## alpha-quartz silica (space group P3₂21, #154), Si-site Sc (Sc_Si), charge 0, spin 1/2, about C1 symmetry, nucleus: O with 2 Si at 1.60 to 1.63 Å, 2.52 Å from the atom with the most spin
hybrid DFT (HSE06) results
remark: HSE06, which gave the structure, may spread the hole too far
¹⁷O principal hyperfine coupling constant (smallest in magnitude): 11.3 MHz
¹⁷O A-tensor eigenvalue of intermediate magnitude: 11.5 MHz
¹⁷O principal hyperfine coupling constant (largest in magnitude): -35.9 MHz
core-polarization contribution to the ¹⁷O isotropic hyperfine coupling constant: 13.0 MHz